We ran r2SCAN meta-GGA on MnCo5Al4 in P4/mmm and found that its field gradient Vzz (Mn) is 0.75 ×10²¹ V/m², its field gradient's asymmetry (Mn) is 0.00, its quadrupole coupling size (Mn) is 5.97 MHz and its highest NQR line (Mn) is 1.79 MHz.

When Sc2CoNiGa10 in P4/mmm is calculated with r2SCAN meta-GGA, the formation energy is -0.45 eV per atom.

When Ga₇Ni₁₆Sc₆ in Fm3̄m is calculated with r2SCAN meta-GGA, the electrons per atom (filled shells, Sc 3d) is 1.8, the band centre from the Fermi level (filled shells, Sc 3d) is -2.13 eV, the electrons per atom (filled shells, Ni 3d) is 8.9, the band centre from the Fermi level (filled shells, Ni 3d) is -2.02 eV, the electrons per atom (filled shells, Ga 4s) is 1.2 and the band centre from the Fermi level (filled shells, Ga 4s) is -7.59 eV.

We ran r2SCAN meta-GGA on PrRhSn in P6̄2m and found that its nearest neighbours (Rh–Sn) is 2.80 Å and its nearest neighbours (Pr–Rh) is 3.08 Å.

When SiO2 in C222 is calculated with r2SCAN meta-GGA, the electrons per atom (filled shells, Si 3p) is 0.9, the band centre from the valence band top (filled shells, Si 3p) is -4.45 eV, the electrons per atom (filled shells, O 2p) is 5.2 and the band centre from the valence band top (filled shells, O 2p) is -2.58 eV.

We ran r2SCAN meta-GGA on HfMoTa₂ in Immm and found that its mean interband ε2 from 800 to 2500 nm is 32.

We ran r2SCAN meta-GGA on BaLaGe in P4/nmm and found that its mean Bader charge (Ba) is 1.11 e, its mean Bader charge (La) is 0.93 e and its mean Bader charge (Ge) is -2.04 e.

When GeMn₂Mo in I4/mmm is calculated with r2SCAN meta-GGA, the nearest neighbours (Mn–Mn) is 2.64 Å and the nearest neighbours (Mo–Ge) is 2.64 Å.

We ran r2SCAN meta-GGA on CaRhGe2 in Immm and found that its volume is 19.3 Å³ per atom.

When La₂O₅Zn₂ in Pnma is calculated with r2SCAN meta-GGA, the distance to the next valence band is 0.00 eV.

We ran r²SCAN+rVV10 on Se₆TiTl₃U₂ in C2/m and found that its sizes of spin moments (with spin-orbit coupling, U) is 2.30 μB, its sizes of spin moments (with spin-orbit coupling, Ti) is 1.25 μB and its net spin moment (with spin-orbit coupling) is 6.76 μB per formula unit.

We ran r2SCAN meta-GGA on PdTiZr₂ in P4/mmm and found that its width of hyperbolic range is 0.00 eV and its mean interband ε2 from 800 to 2500 nm is 48.

We ran r2SCAN meta-GGA on CaLaCuSeS2 in Cmcm and found that its distance to the next valence band is 0.00 eV.

We ran r2SCAN meta-GGA on Ca2Ni5Cu5 in Pmmm and found that its electrons per atom (filled shells, Ni 3d) is 9.0, its band centre from the Fermi level (filled shells, Ni 3d) is -1.49 eV, its electrons per atom (filled shells, Cu 3d) is 9.8 and its band centre from the Fermi level (filled shells, Cu 3d) is -3.06 eV.

When Pd₃Te in I4̄ is calculated with r2SCAN meta-GGA, the states at the Fermi level per eV per atom of its element (Pd 4d) is 0.26, the states at the Fermi level per eV per atom of its element (Te 5s) is 0.043 and the states at the Fermi level per eV per atom of its element (Te 5p) is 0.42.

We ran r²SCAN shifted to the HSE06 gap on O₂Tb₂Te in I4/mmm and found that its refractive index at long wavelengths is 2.51, its electronic permittivity is 6.30, its refractive index at 589 nm is 2.69, its birefringence at long wavelengths is 0.242, its birefringence at 589 nm is 0.345 and its onset of direct absorption at 1 per μm is 2.97 eV.